First-principles data

Compound  Symmetry  Case  Method  Remark  Result
monoclinic Co₄Fe₄PdPt₃Ni₄  C2/m, #12  -  HSE06  doubtful: it includes the strain energy of another functional's geometry  alloy formation enthalpy from the P2/m parent compounds CoFePdNi and CoFePtNi -13.84 meV per atom
Ca3La4  I4/mmm  (101) surface, 3.7 Å film  PBEsol  doubtful: the cells may differ in a second way, such as a distortion that only some of them made, so their differences needn't come from the stated change  surface formation energy 0.74 J/m²
monoclinic LaScO₃  P2₁/m, #11  -  r²SCAN  -  formation energy per atom -3.74 eV per atom
hexagonal Ba₃CrN₃  P6₃/m, #176  substitutional B on the N site, 1-in-12 replacement  HSE06  -  N(E) within ~0.4 eV of EF 0.114 states/eV per atom; spin polarization P close to the Fermi level -3.66 %; net spin magnetization integrated over the cell 1.998 Bohr magnetons; largest atomic spin magnetic moment 0.114 Bohr magnetons
orthorhombic RbBeF₃  P2₁2₁2₁, #19  -  SevenNet-0 (machine-learned potential)  -  bulk modulus B 19 GPa
tetragonal Ga₄BAs₅  I-4, #82  -  AM05  -  calculated widest gap in the density of states around EF 1.149 eV; calculated HOMO-LUMO gap 1.149 eV
YBiO₂I₂  -  substitutional Se on the I site (next to 1 Bi, 4 I, 4 O and 4 Y) in a sheet, 1-in-8 replacement  PBEsol  -  calculated widest gap in the density of states around EF 1.938 eV; calculated HOMO-LUMO gap 0.000 eV
hexagonal CrRu₃  P-6m2, #187  substitutional W on the Cr site, 1-in-9 replacement  MACE-MPA-0 (machine-learned potential)  -  substitutional energy -0.21 eV